Computed values

At the rev-vdW-DF2//r2SCAN+rVV10 level, the reaction Zr* + 4 F* + 2 HBr(g) → ZrF2Br2(g) + 2 HF(g) at the added Zr atom (originally bonded to 6 F) on β-ZrF4(100) with one added ZrF4 unit (1.54 nm² cell) (remark: r2SCAN+rVV10 missed its lab check on which materials etch) shows an overall reaction energy, normalized per atom removed of 1.79 eV. According to HSE06-D3(BJ)//r2SCAN+rVV10, the reaction Hf* + 4 F* + 2 NH3(g) → Hf vacancy + HfF4(NH3)2(g) at a top Hf atom (originally bonded to 6 F; already out on the surface, 6.3 Å from its lattice site) on HfO₂(1̄11) (monoclinic, fluorinated surface, 18.3 F/nm²) (in a rebuilt form of the surface, 1.31 nm² cell) (remark: not checked against measurements; the surface has many rebuilt forms, and lower ones may exist; the surface is metastable, as it has a lower form) has an overall reaction energy, normalized per atom removed of 0.56 eV. At the r2SCAN+rVV10 level, the reaction Al* + 3 F* + 3 iPrOH(g) → Al vacancy + Al(OiPr)3(g) + 3 HF(g) at a top Al atom (originally bonded to 3 F and 3 O) on fluorinated alpha-Al₂O₃(0001), 10.2 F/nm² (in a rebuilt form of the surface, 1.37 nm² cell) (remark: this method missed its lab check on which materials etch; the surface has many rebuilt forms, and lower ones may exist) shows an overall reaction energy, normalized per atom removed of 6.29 eV. At the r2SCAN+rVV10 level, the reaction Hf* + 4 F* + 2 H2(g) → Hf vacancy + HfH2F2(g) + 2 HF(g) at a top Hf atom (originally bonded to 6 F) on a-HfOF₂ (1.39 nm² cell) (remark: this method missed its lab check on which materials etch; one site of one small amorphous model) shows an overall reaction energy, normalized per atom removed of 7.46 eV.